First-principles data

| Formula | System | Functional | Remark | Result |
|---|---|---|---|---|
| (0001)-oriented α-Al2O3 with its surface hydroxylated to 15.3 bridging OH per nm² | O atom (in C9H21O3Ti; bonded to C and Ti; accepting an H bond from O; one of 3 alike) of the adsorbed product of the step O-H* + Ti(OiPr)4 → O-Ti(OiPr)3* + iPrOH, adsorbed at a surface density of 0.73 × 10¹⁴ per cm² | r2SCAN ΔSCF on r2SCAN+rVV10 geometries | not checked against measurements; the product may have lower forms | core-level O 1s binding-energy shift (relative to O bonded to C and Ti in gaseous Ti(OiPr)4) -1.66 eV; initial-state part of the O 1s shift (relative to O bonded to C and Ti in gaseous Ti(OiPr)4) -0.88 eV; final-state (screening) part of the O 1s shift (relative to O bonded to C and Ti in gaseous Ti(OiPr)4) -0.78 eV |
| rock-salt MgO | point defect Mn(i) | r2SCAN meta-GGA | a lower state may be missing; the guest may have taken a host atom's site | number of unpaired electrons in the +4 charge state 3; Mn local moment for q = +4 (PAW sphere) 2.77 Bohr magnetons |